r²SCAN predicts that W at the Mo position (WMo) in MoCrNa2O4 (P2/m, monoclinic) (1/4 substitution) (remark: doubtful) has a largest local magnetic moment (spin contribution) of 2.582 μB.
GGA-PBEsol predicts that a freestanding sheet of Pt2MnSe6 has a largest local magnetic moment (spin contribution) of 3.000 μB.
r²SCAN predicts that a (100)-oriented TaGdNaKO5 surface (P4/nmm, tetragonal) (5.6 Å slab) has a largest local magnetic moment (spin contribution) of 6.891 μB.
LAK gives a neutral As vacancy (site 1 of 2) in Al7P5As2 (R3m) (56-atom cell) a largest local magnetic moment (spin contribution) of 0.085 μB.
r²SCAN gives Rb2RhCo2S4 (Fmmm) a largest local magnetic moment (spin contribution) of 1.187 μB.
GGA-PBEsol predicts that the (110) surface of NpCl4 (I41/amd) (8.7 Å film) has a largest local magnetic moment (spin contribution) of 3.353 μB.
GGA-PBEsol gives the (010) surface of Li2UTe3 (C2/m) (19.1 Å film) a largest local magnetic moment (spin contribution) of 2.088 μB.
LDA gives IrLi2Na2O4 (C2/m, monoclinic) a largest local magnetic moment (spin contribution) of 0.578 μB.
HSE predicts that Co at the Mn position (CoMn) (site 4 of 4) in Mn8Ta3Hf (P3m1, trigonal) (x_Co = 12.5%) has a largest local magnetic moment (spin contribution) of 3.769 μB.
r²SCAN predicts that Ni substituting for V in VTaO4 (I-4m2) (1 in 5) (remark: doubtful) has a largest local magnetic moment (spin contribution) of 1.665 μB.
rVV10 predicts that a freestanding sheet of Ta2MnF12 (P-1, triclinic) (1L nanosheet) has a largest local magnetic moment (spin contribution) of 4.362 μB.
HSE predicts that MnCuSn2S6 (Pm) has a largest local magnetic moment (spin contribution) of 4.330 μB.